Crystal, Symmetry, System, Functional, Cl–As nearest-neighbour bond length for charge +1 [Å], Cl–As nearest-neighbour bond length for charge -1 [Å]
monoclinic As2Se3, P21/c, interstitial Cl, r²SCAN+rVV10, 2.15, 2.49